First-principles data

At the r2SCAN meta-GGA level, GeIn4STe6 (space group P-3m1) shows a D(E) averaged from about 0.4 eV below to about 0.4 eV above EF of 0.247 states/eV per atom.
According to HSE06 hybrid DFT, the calcium sulfide CaS3 (space group Aea2) ((001) in-plane biaxial strain of -2.25%, no out-of-plane cell relaxation) has a computed energy band gap of 1.9 eV.